compound	symmetry	case	method	remark	result
tetragonal ordered Na0.5Li1.5Se	P-4m2	keeping the NaLi3Te2 lattice	HSEsol	-	calculated VBM–CBM gap 3.0 eV
tetragonal HfCuNi	I4mm	-	PET-OMat-S (machine-learned potential)	-	cell volume per atom 15 Å³/atom
monoclinic NaAlSe2	C2/c	ε_biax = +1.6% in the (001) plane, all other strains zero	PET-OMat-S+D3(BJ) (machine-learned potential)	doubtful: it relaxed to a cell whose proportions differ from the given one's by over 8%; without LO-TO splitting	highest Γ-point phonon frequency 405 cm⁻¹
monoclinic NaAgIn2S2Te2	C2	-	PBEsol	doubtful	direction-averaged optical dielectric constant 7.935; orientationally averaged refractive index in the long-wavelength limit 2.817